First-principles data

PBEsol run on iron digermanide (I4/mcm), (101) surface, 7.5-Å-thick slab (remark: not the ground state) finished: average nearest-neighbor distance ⟨dNN⟩ = 2.416 angstrom, geometric slab thickness excluding atomic radii = 6.149 angstrom, shortest interatomic contact = 2.393 angstrom
r²SCAN run on YTh₃ (Pm3̄m), (111) surface, 11.5-Å-thick slab finished: average nearest-neighbor distance ⟨dNN⟩ = 3.463 angstrom, geometric slab thickness excluding atomic radii = 8.745 angstrom, shortest interatomic contact = 3.424 angstrom
PBEsol run on zinc metal, film, in (101̄0) orientation,, approximately 11 Å thick, with Mg on the outermost Zn sites finished: average nearest-neighbor distance ⟨dNN⟩ = 2.586 angstrom, distance between the outermost atomic planes = 9.601 angstrom, substituent–host nearest-neighbor distance in the film = 2.829 angstrom
PBE run on pyrite-type zinc diselenide (Pa3̄), (110) surface, 4.5-Å-thick slab finished: average nearest-neighbor distance ⟨dNN⟩ = 2.427 angstrom, geometric slab thickness excluding atomic radii = 4.589 angstrom, shortest interatomic contact = 2.399 angstrom